First-principles data

We ran r²SCAN + spin-orbit coupling on holes in BaCu2GeSeS3 (P1) (remark: The undoped crystal's own electrons and holes change the coefficient by 10 μV/K or more up to 10¹⁸ per cm³ at 900 K, and the second set's often at heavier doping and lower temperature too. Those values hang on the gap, and on giving electrons and holes the same relaxation time. r2SCAN usually makes a gap too narrow. HSE06 gives these bands a gap of 1.60 eV) and found that its S at carrier concentration 1e+18 cm⁻³ and T = 900 K is 383 μV/K, its S at carrier concentration 1e+19 cm⁻³ and T = 900 K is 397 μV/K, its S at carrier concentration 1e+20 cm⁻³ and T = 900 K is 211 μV/K and its S at carrier concentration 1e+21 cm⁻³ and T = 900 K is 67 μV/K. We ran HSE06 + spin-orbit coupling on holes in Sc2S3 (Fddd) and found that its S at carrier concentration 1e+18 cm⁻³ and T = 900 K is 675 μV/K, its S at carrier concentration 1e+19 cm⁻³ and T = 900 K is 477 μV/K, its S at carrier concentration 1e+20 cm⁻³ and T = 900 K is 284 μV/K and its S at carrier concentration 1e+21 cm⁻³ and T = 900 K is 116 μV/K. When holes in ordered Ba0.5Ca0.5As (P-6m2) is calculated with HSE06 + spin-orbit coupling, the S at carrier concentration 1e+18 cm⁻³ and T = 900 K is -157 μV/K, the S at carrier concentration 1e+19 cm⁻³ and T = 900 K is 206 μV/K, the S at carrier concentration 1e+20 cm⁻³ and T = 900 K is 231 μV/K and the S at carrier concentration 1e+21 cm⁻³ and T = 900 K is 113 μV/K. We ran r²SCAN + spin-orbit coupling on holes in ReTeS (F-43m) (remark: The undoped crystal's own electrons and holes change the coefficient by 10 μV/K or more up to 10¹⁹ per cm³ at 300 K, up to 10¹⁹ at 600 K and up to 10²⁰ at 900 K, and the second set's often at heavier doping and lower temperature too. Those values hang on the gap, and on giving electrons and holes the same relaxation time. r2SCAN usually makes a gap too narrow. HSE06 gives these bands a gap of 0.43 eV) and found that its S at carrier concentration 1e+18 cm⁻³ and T = 900 K is 123 μV/K, its S at carrier concentration 1e+19 cm⁻³ and T = 900 K is 128 μV/K, its S at carrier concentration 1e+20 cm⁻³ and T = 900 K is 145 μV/K and its S at carrier concentration 1e+21 cm⁻³ and T = 900 K is 66 μV/K. When holes in Ba2CaO3 (P-3m1) is calculated with HSE06 + spin-orbit coupling, the S at carrier concentration 1e+18 cm⁻³ and T = 900 K is 876 μV/K, the S at carrier concentration 1e+19 cm⁻³ and T = 900 K is 677 μV/K, the S at carrier concentration 1e+20 cm⁻³ and T = 900 K is 479 μV/K and the S at carrier concentration 1e+21 cm⁻³ and T = 900 K is 283 μV/K. When electrons in In2Te3 (Cc) is calculated with HSE06 + spin-orbit coupling, the S at carrier concentration 1e+18 cm⁻³ and T = 900 K is -491 μV/K, the S at carrier concentration 1e+19 cm⁻³ and T = 900 K is -312 μV/K, the S at carrier concentration 1e+20 cm⁻³ and T = 900 K is -204 μV/K and the S at carrier concentration 1e+21 cm⁻³ and T = 900 K is -119 μV/K. When electrons in B6O (R-3m) is calculated with r²SCAN + spin-orbit coupling, the S at carrier concentration 1e+18 cm⁻³ and T = 900 K is -494 μV/K, the S at carrier concentration 1e+19 cm⁻³ and T = 900 K is -299 μV/K and the S at carrier concentration 1e+20 cm⁻³ and T = 900 K is -125 μV/K. We ran r²SCAN + spin-orbit coupling on n-type carriers in SrCaZnBi2 (Cmc2_1) (remark: The undoped crystal's own electrons and holes change the coefficient by 10 μV/K or more up to 10¹⁹ per cm³ at 300 K, up to 10²⁰ at 600 K and up to 10²⁰ at 900 K, and the second set's often at heavier doping and lower temperature too. Those values hang on the overlap, and on giving electrons and holes the same relaxation time. r2SCAN can close a real gap. HSE06 gives these bands no gap) and found that its S at carrier concentration 1e+18 cm⁻³ and T = 900 K is -22 μV/K, its S at carrier concentration 1e+19 cm⁻³ and T = 900 K is -30 μV/K, its S at carrier concentration 1e+20 cm⁻³ and T = 900 K is -85 μV/K and its S at carrier concentration 1e+21 cm⁻³ and T = 900 K is -57 μV/K.